HSE06-D3(BJ)//r²SCAN+rVV10 predicts that the reaction CH2CH(CH3)2* → H* + CH2C(CH3)2(g) (β-hydride elimination; the group's β H atom goes to the Si atom that bore the alkyl) at the two atoms of one dimer (Si-CH2CH(CH3)2 and Si-H) on otherwise passivated Si(001)-(2×1):H surface (2.36 nm² cell) (remark: not checked against measurements) has an energy barrier of 2.98 eV and a reverse barrier height measured from the adsorbed product state of 1.63 eV. HSE06-D3(BJ)//r²SCAN+rVV10 with a ωB97M-V cluster correction predicts that the etch step (*O)3SiH + HF(g) + H2O(g) → (*O)3SiF + H2(g) + H2O(g) (HF replacing H, with H2O as the proton's relay) on α-cristobalite SiO2(101) with 4.9 Si-H per nm² (1.63 nm² cell) (remark: r2SCAN+rVV10 missed its lab check on barriers) has an activation barrier relative to the adsorbed reactants of 1.37 eV, an E_TS (relative to separated reactants) of 0.66 eV and an activation energy of the reverse reaction starting from the adsorbed products of 2.30 eV. rev-vdW-DF2//r²SCAN+rVV10 predicts that the reaction RuO4 → RuO4* (in which the surface's Si-N bond parts) at a full inhibitor layer of butylamine (bound by BuNH2 → C4H11N*; 1.7 per nm²), less one molecule per cell, on amorphous Si3N4 with 4.3 NH2 and 4.3 NH per nm² (1.16 nm² cell) (remark: not checked against measurements; a lower path may exist; from a constrained structure, not a true saddle; its edge-sharing tetrahedra may be unusually reactive; one patch of a glass that a learned potential made; the adsorbed precursor is ionized, so this holds only at about one per cell; the slab has a lower form) has an activation energy from the adsorbed state of 2.49 eV. ωB97M-V//r²SCAN+rVV10 gives the ligand transfer F* + AlCl(CH3)2 → Cl* + AlF(CH3)2, which hands Cl to a top Ga atom (originally bonded to 3 F and 2 O; already with 1 Cl in place of as many F) on fluorinated β-Ga2O3(010), θ(F) = 11.6 nm⁻² (1.37 nm² cell) (remark: r2SCAN+rVV10 missed its lab check on barriers; a higher saddle may lie on the way; the surface is metastable, as it has a lower form) an activation barrier relative to the adsorbed state of 0.41 eV and an E_TS relative to the separated reactants of -1.67 eV. ωB97M-V//r²SCAN+rVV10 predicts that the reaction Si3H8(g) + H* → Si2H5* + SiH4(g) (exchange with a surface group; the molecule's Si atom gives one of its own H atoms to the leaving group, and takes the surface's) at a surface Ge atom on H/Ge(111) (1.25 nm² cell) (remark: not checked against measurements) has an activation barrier relative to the adsorbed state of 1.67 eV, a TS energy vs. separated reactants of 1.27 eV, a reverse reaction barrier relative to the adsorbed product state of 2.07 eV and a ΔE‡_overall, largest rise from any state to a subsequent one, desorption step included of 1.67 eV. rev-vdW-DF2//r²SCAN+rVV10 predicts that the reaction MoO2Cl2 → MoOCl2* + O* on bare Ru(10-10) (0.92 nm² cell) (remark: r2SCAN+rVV10 missed its lab check on barriers; a higher saddle may lie on the way; its electronic state is in doubt; r2SCAN+rVV10's magnetism here may be an artefact) has an activation energy from the adsorbed state of 0.67 eV and an apparent activation energy relative to the separated reactants of -3.76 eV. r²SCAN+rVV10 predicts that the reaction InMe3 → InC2H6* + CH3* (InMe3 = trimethylindium) on amorphous Al2O3 film surface with an areal OH density of 7.2/nm² (1.11 nm² cell) (remark: this method missed its lab check on barriers; includes a surface proton's move; one patch of a glass that a learned potential made; the slab has a lower form) has an activation energy from the adsorbed state of 0.37 eV. RPBE//r²SCAN+rVV10 gives the reaction Ge2H6(g) + H* → GeH3* + GeH4(g) (exchange with a surface group; the molecule's Ge atom gives one of its own H atoms to the leaving group, and takes the surface's) at a surface Si atom on H-terminated Si0.5Ge0.5(001)-(2×1), pseudomorphically strained to Si (−2.0%) (2.36 nm² cell) (remark: not checked against measurements; a lower path may exist; one random arrangement of the alloy) an activation barrier relative to the adsorbed state of 1.43 eV, a TS energy vs. separated reactants of 1.81 eV, a reverse reaction barrier relative to the adsorbed product state of 1.66 eV and a ΔE‡_overall, largest rise from any state to a subsequent one, desorption step included of 1.81 eV. ωB97M-V//r²SCAN+rVV10 gives the reaction O-H* + GaMe3 → O-GaMe2* + CH4 (GaMe3 = trimethylgallium) on amorphous HfO2 film surface with an areal OH density of 6.7/nm² (1.19 nm² cell) (remark: r2SCAN+rVV10 missed its lab check on barriers; one patch of a glass that a learned potential made) an activation energy from the adsorbed state of 0.75 eV and an apparent activation energy relative to the separated reactants of -0.38 eV. rev-vdW-DF2//r²SCAN+rVV10 gives the reaction NH2* + EtOH → OEt* + NH3 (EtOH = ethanol) on AlN(0001) surface terminated by NH2 on three quarters of the top Al and by NH3 on the remaining quarter (1.00 nm² cell) (remark: r2SCAN+rVV10 missed its lab check on barriers; an unconfirmed saddle; the polar slab has an unscreened field) an activation energy from the adsorbed state of 2.82 eV and an apparent activation energy relative to the separated reactants of 2.40 eV. optB88-vdW//r²SCAN+rVV10 predicts that the reaction MoCl5 → MoCl4* + Cl* at a full inhibitor layer of butanal (bound by butanal → C4H7O* + ½ H2; 5.6 per nm²) on pristine TiN(100) (1.78 nm² cell) (remark: not checked against measurements; from a constrained structure, not a true saddle; the adsorbed precursor is ionized, so this holds only at about one per cell; the inhibitors move aside, over an unknown barrier; the top may be a constrained point on the way into the layer) has an activation energy from the adsorbed state of 0.64 eV. rev-vdW-DF2 on r²SCAN+rVV10 geometries predicts that the reaction Zn-O + H2O → Zn-OH + H-O of one molecule with one Zn-O bond in non-crystalline Zn2SiO4 (at one 1.93 Å bond picked for a low transition state, with the attacked Zn bonded to 4 O, and the leaving O to 1 Si and 2 Zn at angles of 107° and 117° to the bond) (remark: barely checked against measurements; a learned potential made the glass; other bonds change too; probably about 0.2 eV too low, to judge by coupled cluster on molecules; the search is unsure in glasses with a metal; includes the molecule's move from another atom, where it may react more easily; the attacked bond doesn't fully break) has an activation energy relative to the molecule's lowest-energy state next to the bond of 0.34 eV.